Computed values

Within r²SCAN, TiSiB in Pnma is found to have a net magnetic moment μ of 0.00 Bohr magnetons per atom. CaMn4O8 in C2/m was studied in r2SCAN+U (remark: the magnetic order is undecided), where its net magnetic moment μ equals 1.08 Bohr magnetons per atom.